Calculated properties

Task: estimate the HSE06 result for Pb4ZnS3Se2 [I4mm].
Answer: calculated band gap 0.9 eV

Task: estimate the PET-OMAD-S (machine-learned potential) result for MgRu2Al3 [P4/mmm].
Answer: shear modulus (Hill average) 84.66 GPa, Young's modulus (Hill average) 208.7 GPa, elastic constant C11 248.9 GPa, elastic constant C12 92.05 GPa, elastic constant C13 88.79 GPa and elastic constant C33 160.2 GPa

Q: What does PET-OMAD-S (machine-learned potential) give for CdIn2Te2Se2 [C2]?
A: The shear modulus (Hill average) is 14.76 GPa, the Young's modulus (Hill average) is 37.38 GPa, the highest zone-centre vibration of the computed cell is 196.0 cm⁻¹, the Poisson's ratio (Hill average) is 0.266, the longitudinal speed of sound in a polycrystal is 2.852 km/s and the transverse speed of sound in a polycrystal is 1.610 km/s.

Q: What does SevenNet-l3i5 (machine-learned potential) give for CaIrFeGe2 [F222]?
A: The volume is 18 Å³ per atom.

Q: What does PBEsol give for Sr6ZrO8 [Fm-3m]?
A: The formation energy is -3.0 eV per atom.

Q: What does HSE06 give for LaNiO4 [P-1] (uniaxial strain ∥ [001]: -2%)?
A: The net magnetic moment is 0.2 μB per atom.

Task: estimate the PBEsol result for BaZrCu [P4/nmm] (remark: doubtful).
Answer: Drude plasma energy (along c) 2.359 eV

Task: estimate the SOGGA11-X result for Ruddlesden-Popper barium orthostannate [I4/mmm].
Answer: calculated band gap 6.4 eV